DFT results

- Ga₂AlN₃ (Cmc2₁, no. 36): DFT-r2SCAN (remark: with a line 86% as strong at 588 cm⁻¹) position of the strongest infrared absorption line 559 cm-1